Computed values

At the PBEsol ΔSCF on r2SCAN+rVV10 geometries level, a Mo atom (in a molecule with no bond to the surface; bonded to 6 C) of intact adsorbed Mo(CO)6 on a-SiO₂ with OH coverage of 4.1 nm⁻² (adsorption density 0.69 nm⁻²) (remark: not checked against measurements; one small patch, and a learned potential made the glass; the surface is metastable, as it has a lower form; less sure for a transition metal in a compound) shows a core-level Mo 3d5/2 binding-energy shift (relative to Mo bonded to 6 C in gaseous hexacarbonylmolybdenum) of -0.56 eV.